Computed values

[r2SCAN] Zr3Ga3C (space group Fd-3m, cubic): D_calc = 7.02 g/cm^3, energy above the convex hull of competing phases = 131 meV atom⁻¹, cohesive energy (E_coh) = 5.39 eV atom⁻¹, N(EF) = 0.50 per eV per atom
[r2SCAN] Sc2ZrC2 (space group R-3m, rhombohedral): D_calc = 4.19 g/cm^3, energy above the convex hull of competing phases = 8 meV atom⁻¹, cohesive energy (E_coh) = 6.54 eV atom⁻¹, N(EF) = 0.41 per eV per atom
[r2SCAN] Sc3TaOs4 (space group Im-3m, cubic): D_calc = 13.81 g/cm^3, energy above the convex hull of competing phases = 26 meV atom⁻¹, cohesive energy (E_coh) = 7.06 eV atom⁻¹, N(EF) = 0.59 per eV per atom
[G0W0@r2SCAN] HfBe2 (space group P6/mmm, hexagonal), start: r²SCAN: quasiparticle renormalization factor Z at EF from G₀W₀ on top of r²SCAN = 0.71, G0W0 band narrowing at the Fermi level (r2SCAN starting point) = 1 %, r2SCAN+G0W0 occupied QP bandwidth = 8.34 eV
[r2SCAN] KAg3Zn2 (space group Cmcm, orthorhombic): compression modulus = 47 GPa
[r2SCAN+U] double perovskite Ba2ScSbO6: compression modulus = 154 GPa
[r2SCAN+rVV10] pyrochlore Tl2Ge2O7: modulus of rigidity = 76 GPa, Young's modulus = 204 GPa
[r2SCAN+rVV10] (11-28)-oriented Sr3SbBO3 surface (space group P63/mmc, hexagonal): specific surface energy = 1.0 J/m²
[Boltzmann equation in r2SCAN+rVV10] Ga2BiP (space group I-42d, tetragonal): wave-like tunneling fraction of the lattice thermal conductivity at room temperature from the Boltzmann transport equation with r2SCAN = 0.62 %, max-to-min anisotropy ratio of the phonon thermal conductivity at room temperature from r²SCAN BTE calculations = 1.22, minimum over directions of the lattice thermal conductivity κl at room temperature from r2SCAN Boltzmann transport = 10.78 W/mK, average phonon linewidth-to-frequency ratio at room temperature from the Boltzmann transport equation with r2SCAN = 0.45 %, average lattice thermal conductivity at room temperature from the Boltzmann transport equation with r2SCAN = 12.32 W/mK
[r2SCAN] Sr3Be2O5 (space group P21/c): D_calc = 4.31 g/cm^3, energy above the convex hull of competing phases = 1 meV atom⁻¹, cohesive energy (E_coh) = 5.69 eV atom⁻¹
[r2SCAN] chalcopyrite CuGaS2: D_calc = 4.41 g/cm^3, energy above the convex hull of competing phases = -69 meV atom⁻¹, cohesive energy (E_coh) = 3.86 eV atom⁻¹; vs lab value: density = 4.45 g/cm³ (single crystal)
[r2SCAN+D4] SiC2N6H12F6 (space group C2/m, monoclinic): compression modulus = 22 GPa